DD-PBE0 on r2SCAN+rVV10 geometries predicts that SrTiO<sub>3</sub> (perovskite, 4 f.u. cell, 3 Ba in place of Sr) (lowest arrangement found, stress-free, space group Pm) (remark: not checked against measurements; a lower form of the perovskite cell exists) has a computed energy gap of 3.72 eV. DFT-LDA gives tetragonal (P42/nmc) Hf0.5Zr0.5O2 with Sc on 12.5% of the cation sites and Nb on 12.5% of the cation sites (stress-free, one quasi-random Hf12Zr12Sc4Nb4O64 cell) (remark: the same calculation in r2SCAN+rVV10 missed its lab check) an energy relative to the polar orthorhombic Pca2_1 phase of 30.5 meV per formula unit. HSE06 hybrid DFT gives a vacancy of Si next to interstitial F in diamond cubic Si [Fd-3m] (charge -1, spin 1, about C3v symmetry, nucleus: Si with 4 Si at 2.35 to 2.36 Å, 3.89 Å from the atom with the most spin, mean of 3 alike) an integrated spin magnetization in the atom's Voronoi volume of 0.027 electrons, a l = 0 projected spin population in the atom's PAW sphere of 0.003 electrons, an integrated p spin density inside the atomic PAW sphere of 0.008 electrons and an atomic d spin population ρ<sub>d</sub> (PAW sphere) of 0.001 electrons. B3LYP-D4/C-PCM gives the first transition state in the aqueous cleavage of the Si-O bond of Si(OSiH3)(OH)2-OSiH3 (a cluster model of SiO2) by HF (3 further explicit waters, etchant at 1 mol/L, associative path; at this point: Si-F forms and 2 H transfers) a Si–O distance to the leaving group of 1.646 Å, a magnitude of the unstable-mode frequency of 166 1/cm, a silicon–fluorine separation along the forming bond of 2.110 Å and an angle between the forming bond and the leaving-group bond of 83 deg. transition-state theory on HSE06-D3(BJ)//r2SCAN+rVV10 predicts that WF6 adsorbed on a full inhibitor layer of acetylacetone (enol) (bound by Hacac + NH2* → C5H7O2* + NH3; 3.4 per nm²) on NH<sub>2</sub>/NH-terminated amorphous Si<sub>3</sub>N<sub>4</sub> (4.3 NH<sub>2</sub>/nm², 4.3 NH/nm²) (1.16 nm² cell, gas at 10 Pa) (remark: not checked against measurements; one patch of a glass that a learned potential made; the slab has a lower form; with estimated vibrations) has a log10 of the equilibrium site occupancy (fraction of sites) by the intact molecule at 400 °C, neglecting reactions of -10.0. ωB97M-V//ωB97X-D3(BJ) predicts that the breakup of the free diatomic anion InF⁻ into In⁻ and a neutral fluorine atom (remark: not checked against measurements; an atom's spin-orbit lowering may be too small) has a 0 K dissociation energy of 5.30 eV. r2SCAN ΔSCF predicts that an In atom (neighbours O at 2.06, 2.10, 2.11, 2.12 and 2.29 Å; nearest metal Ga at 3.06 Å; 2.41 Å from the defect) at an O vacancy (charge +2; the missing O was bonded to 3 In and 1 Zn; nearest metals In at 2.4 Å, In at 2.5 Å, In at 2.6 Å, Zn at 2.8 Å and In at 3.5 Å) in amorphous InGaZnO_x (In/Ga/Zn molar ratio 3/1/2) (remark: not checked against measurements; a learned potential made the glass; without the cell's charged background, about 0.2 eV higher per unit of positive charge) has a ΔE<sub>B</sub>(In 3d) with respect to the pristine-film In average of -0.03 eV. HSE06 hybrid DFT gives the point defect P<sub>O</sub> in quartz (SiO<sub>2</sub>) [P3<sub>2</sub>21, no. 154] (net spin 1 μB at charge +2 and 2 μB at charge +1, in a metastable form at charge +1) (remark: it has rearranged away from the named sites; other motions may carry the capture; the carrier changes its orbital on the way; one vibration describes it poorly; such barriers missed their lab check, and real ones can be far lower) a ΔE<sub>b</sub> for h⁺ capture (Marcus), initial charge state +1 of 0.01 eV. rev-vdW-DF2 gives the reaction Mo3Si(s) + MoO2Br2(g) → MoBr2(s) + SiO2(s) + 3 Mo(s) (remark: this method missed its lab check, putting depositions too far uphill) an electronic contribution to the reaction energy of -3.70 eV, a ΔG at 200 °C with each gas at 1 bar of -2.48 eV, a ΔG at 300 °C with each gas at 1 bar of -2.25 eV and a ΔG at 400 °C with each gas at 1 bar of -2.02 eV. ωB97M(2)//PBE0-D3(BJ) gives the gas-phase reaction [V(NCO)4]2 → 2 V(NCO)4 (remark: not checked against measurements; a ground state's spin is unsure) a heat of dissociation at 298 K of 84.7 kJ/mol. r2SCAN meta-GGA gives a Ga atom (neighbours O at 1.85, 1.86, 1.87 and 1.91 Å; nearest metal Zn at 2.88 Å; 2.62 Å from the defect) at an O vacancy (charge +2; the missing O was bonded to 3 Ga; nearest metals Ga at 2.3 Å, Ga at 2.6 Å, Ga at 2.8 Å, Ga at 2.8 Å and Zn at 2.9 Å) in amorphous InGaZnO_x (In/Ga/Zn molar ratio 1/3/2) (remark: not checked against measurements; a learned potential made the glass; without the cell's charged background, about 0.2 eV higher per unit of positive charge; with the core hole its sign may differ) a Ga 1s XPS binding energy shift (initial-state approximation) referenced to the mean of all Ga sites in the defect-free film of 0.41 eV and a defect-induced initial-state shift in the Ga 1s binding energy of the same atom of 0.33 eV. LAK on r2SCAN geometries predicts that an O atom (bonded to 3 In; 3.43 Å from the defect) at an O vacancy (charge 0; the missing O was bonded to 3 In and 1 Ga; nearest metals In at 1.7 Å, Ga at 1.7 Å, In at 2.6 Å, In at 2.8 Å and In at 3.5 Å) in amorphous InGaZnO_x (In/Ga/Zn molar ratio 3/1/1) (remark: such values missed their lab check; a learned potential made the glass) has a C_Q (e²qQ/h) of ¹⁷O of 5.31 MHz. HSE06 on r2SCAN geometries predicts that a Zn atom (bonded to 4 O; 3.56 Å from the defect) at an O vacancy holding one H (charge +1; as H on metal; the missing O was bonded to 1 In, 1 Ga and 2 Zn; nearest metals Zn at 1.9 Å, In at 2.0 Å, Ga at 2.9 Å, Zn at 3.5 Å and Zn at 3.6 Å) in amorphous In-Ga-Zn oxide (In:Ga:Zn = 5:1:6) (remark: such values missed their lab check; a learned potential made the glass; includes a lasting rearrangement of the glass) has a C_Q(⁶⁷Zn) of 34.1 MHz. r2SCAN+rVV10 predicts that As substituting for N at the 180° domain wall on (21-30) in wurtzite AlN (an IDB* with a kink every 2½ cells, whose step moves those kinks, charge 0, one defect per 82 Å² of wall) (remark: not checked against measurements) has an E<sub>b</sub> (wall step through the defect, easier direction) of 0.795 eV, a domain-wall step barrier through the defect, harder direction of 0.814 eV, a largest overall uphill energy for the domain wall to get past the defect, easier of the two directions of 1.250 eV, an E<sub>a</sub> for domain-wall motion past the defect (overall, hard direction) of 1.300 eV and a pristine-wall migration barrier for the same area of wall of 1.025 eV. HSE06 on r2SCAN+rVV10 geometries predicts that wz-Al<sub>0.67</sub>Sc<sub>0.33</sub>N with a cation-site Lu concentration of 4.17% (stress-free, one quasi-random Al30Sc16Lu2N48 cell, uniform polarization reversal through the layered hexagonal structure) (remark: not checked against measurements) has a barrier height for polarization switching of 79.6 meV per formula unit. HSE06 on r2SCAN geometries predicts that an O atom (bonded to 3 In; 3.89 Å from the defect) at an O vacancy holding one H (charge -1; as H on metal; the missing O was bonded to 1 Ga and 2 Zn; nearest metals Zn at 1.6 Å, Ga at 1.6 Å, Zn at 2.2 Å, Zn at 2.6 Å and In at 3.3 Å) in amorphous InGaZnO_x (In/Ga/Zn molar ratio 2/1/1) (remark: such values missed their lab check; a learned potential made the glass; the structure isn't a minimum in HSE06; it may ionize in a larger cell; metals trap two of the electrons, and in HSE06 such forms are almost never as stable as charge +1) has a C_Q (e²qQ/h) of ¹⁷O of 5.70 MHz. r2SCAN meta-GGA gives Al vacancy in Ni2Al3 [P-3m1] (remark: not checked against measurements) a pressure derivative of the migration enthalpy, ∂H<sub>m</sub>/∂p, for jumps within the basal plane of 2.3 Å3, a harmonic TST attempt frequency (Vineyard) for basal-plane hops of 14 THz and an absolute value of the imaginary vibrational frequency at the transition state for diffusion within the basal plane of 4.2 THz. PBEsol ΔSCF on r2SCAN+rVV10 geometries gives a C atom (in C8H21HfN2O; bonded to 2 H, N and C; one of 4 alike) of the adsorbed product of the step O-Hf(NEt2)3* + H2O → O-Hf(NEt2)2(OH)* + HNEt2 (earlier: Hf(NEt2)4 binds at O-H and loses NEt2 as HNEt2) on surface-hydroxylated m-HfO<sub>2</sub>(-111) (2.3 OH_t and 2.3 OH_br per nm²) (coverage 0.76 per nm²) (remark: its lab check passed, but had no case like this; the product may have lower forms) a BE(C 1s) relative to E<sub>vac</sub> of the surface prior to adsorption (single-line experimental calibration) of 290.72 eV. PBEsol ΔSCF on r2SCAN+rVV10 geometries gives a surface Ir atom (bonded to 9 Ir, and to 2 C of the adsorbate; 1.0 Å below the adsorbate-free surface's top heavy atom) beside intact adsorbed C2H4 on Ir(111)-(2×2) with 0.25 ML of O in fcc sites (coverage 0.98 per nm²) an Ir 4f7/2 binding energy (referenced to the Fermi level, calibrated to one measured line) of 60.51 eV and an Ir 4f7/2 chemical shift referenced to the substrate's own Ir 4f7/2 line of -0.30 eV. ωB97M(2)//PBE0-D3(BJ) predicts that the gas-phase reaction Ge(NMe2)3(OH) → Ge(NMe2)2(OH) + NMe2 (remark: not checked against measurements) has a DH_298 (bond dissociation enthalpy) of 316.7 kJ/mol. r2SCAN with semicore states predicts that a Ga atom (bonded to 5 O at 1.89 to 2.14 Å) in amorphous In-Ga mixed oxide with a molar In-to-Ga ratio of 1:1 (defect-free, quenched sample 4) (remark: such values missed their lab check; a learned potential made the glass) has a C_Q (e²qQ/h) of ⁷¹Ga of -19.6 MHz. PBE0-D3(BJ)//ωB97X-D3(BJ) gives the gas-phase reaction e + CoOCl<sub>2</sub> → CoCl<sub>2</sub> + O⁺ + 2e (remark: not checked against measurements) a thermodynamic energy threshold E<sub>thr</sub> at 0 K of 15.50 eV. PBE0-D3(BJ)//ωB97X-D3(BJ) predicts that the gas-phase ion-pair formation e⁻ + SiMeF2 → SiF2⁻ + CH3⁺ + e⁻ (remark: not checked against measurements) has a thermodynamic energy threshold E<sub>thr</sub> at 0 K of 11.48 eV. HSE06 on r2SCAN geometries gives an O atom (neighbours Ga at 1.87 Å (which has 4 O), Zn at 1.97 Å (4 O), Zn at 2.04 Å (4 O), Zn at 2.16 Å (3 O); 2.62 Å from the defect) at an O vacancy holding two H (charge 0; as two H on metals; the missing O was bonded to 3 In and 1 Zn; nearest metals In at 1.8 Å, Zn at 2.0 Å, In at 2.2 Å, In at 2.6 Å and Ga at 3.5 Å) in amorphous InGaZnO4 (remark: such values missed their lab check; a learned potential made the glass; includes a lasting rearrangement of the glass) a C_Q (e²qQ/h) of ¹⁷O of -3.17 MHz and a η (EFG) of 0.76.